First-principles data

At the GGA-PBE level, GaIn2As2Sb (space group P-3m1) shows an a of 3.997 Å, a unit-cell edge length c of 10.42 Å, a ρ of 6.575 g/cm³, a mean nearest-neighbor separation of 2.833 Å, a minimum first-shell distance around Ga of 2.743 Å and a maximum first-shell bond length around gallium of 2.743 Å. At the GGA-PBEsol level, cubic aluminum nitride (space group F-43m) (-1% uniaxial strain along [001]) shows a calculated E_gap of 3.10 eV. Measurements on unstrained AlN (zinc blende, F-43m) find a band gap of 5.34 eV (indirect).